We ran r2SCAN on CoNiAl2 (P21) (-3% uniaxial strain along [100]) and found that its longest Al–neighbour distance in the first coordination sphere is 2.872 angstrom and its mean strain normal to the load axis is 0.856 %. We ran PBE on Sn₃N₄ (tin nitride) (P31c, no. 159) (remark: doubtful: it includes the strain energy of another functional's geometry) and found that its formation energy per atom is 0.34 eV atom⁻¹.